## Ba3Sn2O7 (I4/mmm), Sb on Sn's site
r2SCAN with HSE06 band edges results
transition level ε(+1/0) measured from the VBM: 3.52 eV
transition level ε(+1/0) measured down from the CBM: 0.02 eV

## trigonal Mg2In2Se5 (P-3m1, trigonal), hydrogen interstitial (H(i))
DD-RSH-CAM results
transition level ε(+1/-1) measured from the VBM: 1.66 eV
transition level ε(+1/-1) measured down from the CBM: 0.21 eV

## tetragonal thulium oxyiodide (TmOI) (P4/nmm, tetragonal), vacancy on the iodine sublattice (VI)
r2SCAN+rVV10 with HSE06 band edges results
remark: 4f levels left out
transition level ε(+1/0) measured from the VBM: 3.25 eV
transition level ε(+1/0) measured down from the CBM: 1.02 eV
transition level ε(0/-1) measured from the VBM: 3.90 eV
transition level ε(0/-1) measured down from the CBM: 0.37 eV

## sinoite (disilicon dinitride oxide), aluminum-carbon pair (AlSi–CN)
PBE0 results
remark: the host may rearrange around Al_Si–C_N(+2)
transition level ε(+2/0) measured from the VBM: 1.35 eV

## rhombohedral CdInPS (R3m, rhombohedral), vacancy on the phosphorus sublattice (VP)
r2SCAN+rVV10 with HSE06 band edges results
remark: further charges may be stable
transition level ε(+3/+1) measured from the VBM: 0.20 eV
transition level ε(+3/+1) measured down from the CBM: 1.38 eV
transition level ε(+1/0) measured from the VBM: 1.03 eV
transition level ε(+1/0) measured down from the CBM: 0.55 eV
transition level ε(0/-1) measured from the VBM: 1.22 eV
transition level ε(0/-1) measured down from the CBM: 0.36 eV

## cubic yttria, germanium-vacancy pair (GeY–VO)
HSE06 results
transition level ε(-2/-3) measured from the VBM: 5.04 eV
transition level ε(-2/-3) measured down from the CBM: 0.62 eV

## tetragonal Ba2HfSe2S2 (I4/mmm, tetragonal), vacancy on the barium sublattice (VBa)
r2SCAN+rVV10 with HSE06 band edges results
remark: further charges may be stable
transition level ε(+4/+3) measured from the VBM: 0.17 eV
transition level ε(+4/+3) measured down from the CBM: 1.23 eV
transition level ε(+3/+2) measured from the VBM: 0.19 eV
transition level ε(+3/+2) measured down from the CBM: 1.21 eV
transition level ε(+2/-2) measured from the VBM: 0.80 eV
transition level ε(+2/-2) measured down from the CBM: 0.61 eV

## orthorhombic Mg2CdS3 (Fdd2, orthorhombic), nitrogen dopant on a sulfur site (NS), Wyckoff site 16b, x = 0.0, y = 0.25, z = 0.37
HSE06 results
transition level ε(+3/+2) measured from the VBM: 0.06 eV
transition level ε(+3/+2) measured down from the CBM: 3.51 eV
transition level ε(+2/+1) measured from the VBM: 0.56 eV
transition level ε(+2/+1) measured down from the CBM: 3.01 eV
transition level ε(+1/0) measured from the VBM: 1.02 eV
transition level ε(+1/0) measured down from the CBM: 2.56 eV

## AgCuIn2S4 (I-42m), Cu on In's site
DD-RSH-CAM results
remark: further charges may be stable
transition level ε(0/-1) measured from the VBM: 0.94 eV
transition level ε(0/-1) measured down from the CBM: 0.57 eV

## β-GeS2 (P21/c), Ge on S's site, site 4e at 0.33 0.03 0.8
HSE06 results
transition level ε(+2/0) measured from the VBM: 1.02 eV
transition level ε(+2/0) measured down from the CBM: 2.45 eV
transition level ε(0/-1) measured from the VBM: 2.33 eV
transition level ε(0/-1) measured down from the CBM: 1.14 eV
transition level ε(-1/-2) measured from the VBM: 2.44 eV
transition level ε(-1/-2) measured down from the CBM: 1.03 eV

## Cd3Te2Se (Cc), Cd vacancy, site 4a at 0.02 0.42 0.02
HSE06 results
transition level ε(+2/0) measured from the VBM: 0.28 eV
transition level ε(+2/0) measured down from the CBM: 1.19 eV
transition level ε(0/-1) measured from the VBM: 0.57 eV
transition level ε(0/-1) measured down from the CBM: 0.90 eV
transition level ε(-1/-2) measured from the VBM: 0.66 eV
transition level ε(-1/-2) measured down from the CBM: 0.80 eV

## orthorhombic dicalcium germanide, boron dopant on a germanium site (BGe)
r2SCAN with HSE06 band edges results
transition level ε(0/-1) measured from the VBM: 0.34 eV
transition level ε(0/-1) measured down from the CBM: 0.40 eV

## AgMnO4 (P21/c), O vacancy, site 4e at 0.2 0.65 0.09
r2SCAN with HSE06 band edges results
remark: further charges may be stable
transition level ε(+2/+1) measured from the VBM: 0.26 eV
transition level ε(+2/+1) measured down from the CBM: 1.18 eV

## hexagonal Ba3(BO3)P (P63/mmc, hexagonal), beryllium dopant on a boron site (BeB)
r2SCAN with HSE06 band edges results
transition level ε(0/-1) measured from the VBM: 0.05 eV
transition level ε(0/-1) measured down from the CBM: 2.22 eV

## cubic Cd3ZnS4 (P-43m, cubic), native cadmium interstitial (Cd(i))
r2SCAN with HSE06 band edges results
remark: further charges may be stable
transition level ε(+2/0) measured from the VBM: 2.05 eV
transition level ε(+2/0) measured down from the CBM: 0.28 eV

## La2YRhO6 (P21/c), interstitial O
r2SCAN with HSE06 band edges results
remark: further charges may be stable
transition level ε(0/-2) measured from the VBM: 1.48 eV
transition level ε(0/-2) measured down from the CBM: 2.15 eV